Computed values

Compound & Space group & System & Functional & Mean surface energy [J/m²] & Mean tensile surface stress averaged over directions [N/m] \\
\hline
Co$_{2}$Ni$_{7}$ & P-31m & (10-10) surface plane, top layer 3 Ni, then CoNi$_{2}$ and, on the other side, top layer CoNi$_{2}$, then CoNi$_{2}$ & r2SCAN & 2.56 & 1.8 \\
TaNiP$_{8}$ & P-31c & (0001) surface plane, top layer Ni, then P and, on the other side, top layer P, then 3 P & r2SCAN & 1.04 & 1.0 \\